DFT results

Formula & System & Method & Ground-state Bader charge of Cd [e] & Change in Cd Bader charge relative to the perfect crystal [e] \\
\hline
sphalerite-type cadmium telluride & fluorine atom occupying a tellurium lattice site, charge -1, atom: Cd with 1 Cd at 2.78 Å, 3 Te at 2.98 to 3.19 Å and 1 F at 3.16 Å, 2.1 Å from the defect & r²SCAN & 0.42 & -0.18 \\